First-principles data

| formula | space group | system | theory | remark | result | experiment |
|---|---|---|---|---|---|---|
| Cd2P2O7 | C2/m | at 3 GPa | r²SCAN | - | directionally averaged hole effective mass (harmonic mean) 1.406 mₑ | - |
| CoAgAl | I4mm | uniaxial ε_[001] = +1.6%, ε_⊥ = 0 | RPBE | - | calculated E_gap 0.00 eV | - |
| RuW2NbO8 | Cmmm | at 9 GPa | GGA-PBE | doubtful | DOS near E_F (about ±0.4 eV) 0.323 states/eV per atom | - |
| RuCoNiGe6 | Imm2 | using the RuCoNiSi6 cell parameters | r²SCAN | - | DOS near E_F (about ±0.2 eV) 0.347 states/eV per atom | - |
| AgBiSbCl | R3m | at 1 GPa | GGA-PBE | - | directionally averaged hole effective mass (harmonic mean) 0.522 mₑ | - |
| AgSbSeTe | P3m1 | -1% biaxial strain in the (0001) plane | GGA-PBE | without LO-TO splitting | top zone-centre optical mode 151 cm-1 | - |
| Ti2Nb3C2N3 | Amm2 | - | GGA-PBE | - | magnetic moment 0.03 Bohr magnetons per atom | - |
| Hf4CN3 | I4/mmm | at 12 GPa | LAK | - | DOS near E_F (about ±0.2 eV) 0.232 states/eV per atom | - |
| In3As2Sb | P3m1 | - | GGA-PBE | doubtful | Voigt–Reuss–Hill shear modulus 20.34 GPa; E_VRH 52.83 GPa; stiffness matrix element C11 72.63 GPa; stiffness matrix element C12 33.80 GPa; stiffness matrix element C13 23.77 GPa; stiffness matrix element C33 85.10 GPa | - |
| spinel Y2CdS4 | - | +3% biaxial strain parallel to (001) | r²SCAN | - | mean atomic volume 25.9 Å3/atom | - |
| HfSnS3Se | Cm | -2% biaxial strain parallel to (001) | PBE+D3(BJ) | - | E(ε) − E(0) 5.858 meV per atom; mean in-plane stress (negative in compression) -2.034 GPa | - |
| TaAs2 | P6222 | - | GGA-PBEsol | - | ρ_calc 11.17 g/cc; mean nearest-neighbour distance 2.776 Å; lattice constant a 4.863 Å; c 7.200 Å; mean distance between the arsenic site and the 10 closest atoms 2.796 Å | TaAs2 (NbAs2 type, C2/m): density 10.34 g/cm³ (X-ray density, X-ray diffraction) |
| Ti2AlN3 | P63mc | using the In2AlN3 cell parameters | GGA-PBE | - | mean nearest-neighbour distance 2.075 Å; mean distance between the titanium site and the 4 closest atoms 2.114 Å | - |
| α-Ti | P63/mmc | - | GGA-PBEsol | - | ρλ along the c-axis 9.816 10⁻¹⁶ Ω m² | - |
| Sr4RhNbO8 | C2/m | - | r²SCAN | - | mean atomic volume 14.2 Å3/atom | - |
| Sc2InAlN4 | I-4m2 | +1.6% biaxial strain in (100), no Poisson relaxation | PBE0 | - | calculated lowest direct band-gap energy E_dir 3.534 eV | - |